Computed values

Within LDA, LaYGeSe (R3m) is found to have a formation energy of -1.46 eV per atom.

Within PBEsol, Cd3Zn4O7 (R3m) is found to have a formation energy of -1.22 eV per atom.

Sc4YAl3N8 (R3m) was studied in HSE06, where its formation energy equals -1.65 eV per atom.

YPtAs (P6_3mc) was studied in r2SCAN, where its formation energy equals -1.38 eV per atom.

Within PBEsol, BaNiS3 (P6_3/mmc) is found to have a formation energy of -1.00 eV per atom.

MoWTe4 (P-6m2) (superlattice, 1/1 stacking) was studied in r²SCAN+rVV10, where its formation energy equals -0.19 eV per atom.

InSb3N2As2 (P3m1) was studied in r2SCAN, where its formation energy equals 0.39 eV per atom.

Within MS-B86bl, RhPt5 (C2/m) (remark: doubtful: it includes the strain energy of another functional's geometry) is found to have a formation energy of -0.01 eV per atom.

Within r2SCAN, Cd3Cu3S2Se4 (P-3m1) is found to have a formation energy of -0.38 eV per atom.

Na2CuSbS4 (I-42m) was studied in PET-OMat-S (machine-learned potential), where its formation energy equals -0.53 eV per atom.

LaFe2Al (R-3m) was studied in HSE06 (remark: doubtful), where its formation energy equals -0.02 eV per atom.

Experimentally, CdBr2 (hexagonal) has a formation enthalpy of -316 kJ/mol, or -1.09 eV/atom (298 K). Within MS-B86bl, cadmium bromide (CdBr2) (Fm-3m) is found to have a formation energy of -0.49 eV per atom.

Within r²SCAN+rVV10+SOC, Cu2InAlSeS3 (P1) is found to have a formation energy of -0.80 eV per atom.

Within TPSS, Hf8CN (Fm-3m) (remark: doubtful: it includes the strain energy of another functional's geometry) is found to have a formation energy of -0.53 eV per atom.

Within HSE06+D3(BJ), InGa3TeSe3 (Cm) is found to have a formation energy of -0.54 eV per atom.

Within SevenNet-0 (machine-learned potential), LuZrF6 (Fm-3m) is found to have a formation energy of -3.65 eV per atom.

Within LDA, MgAgP (P4/nmm) (remark: doubtful: it includes the strain energy of another functional's geometry) is found to have a formation energy of -0.30 eV per atom.

In2Al2P3Sb (R3m) was studied in r²SCAN+rVV10 (remark: doubtful: it includes the strain energy of another functional's geometry), where its formation energy equals -0.39 eV per atom.

Cd4Se2STe (Pm) was studied in mBEEF, where its formation energy equals -0.65 eV per atom.

K2ScSbTe2S2 (P2/m) was studied in SevenNet-0+D3(BJ) (machine-learned potential), where its formation energy equals -1.06 eV per atom.

Within PBEsol, Sr2Mg2ZnAg3Si4 (Cm) is found to have a formation energy of -0.26 eV per atom.

TaPtRhZn (I-4m2) was studied in LDA, where its formation energy equals -0.61 eV per atom.

Ti2SSeTe2 (P3m1) was studied in r2SCAN (remark: doubtful: it includes the strain energy of another functional's geometry), where its formation energy equals -1.11 eV per atom.

Within r2SCAN, In2B2AsSb3 (Pmm2) is found to have a formation energy of 0.28 eV per atom.

La2AsTe (P4/mmm) was studied in AM05, where its formation energy equals -1.56 eV per atom.

FrLuSe2 (P6_3/mmc) was studied in PBEsol, where its formation energy equals -1.63 eV per atom.

Within r2SCAN, ScSi2TaO8 (I-4m2) is found to have a formation energy of -3.22 eV per atom.

Within optB88-vdW, Ag2Cu3Zn (P4/mmm) is found to have a formation energy of 0.03 eV per atom.

RuNi3 (I4/mmm) was studied in r2SCAN, where its formation energy equals 0.14 eV per atom.

Nb5Al (Cmmm) was studied in SevenNet-l3i5 (machine-learned potential), where its formation energy equals -0.08 eV per atom.

SnSi6C (P-42m) was studied in LDA, where its formation energy equals 0.29 eV per atom.

MnPt7 (Fm-3m) was studied in TPSS (remark: not the ground state; doubtful: it includes the strain energy of another functional's geometry), where its formation energy equals -0.18 eV per atom.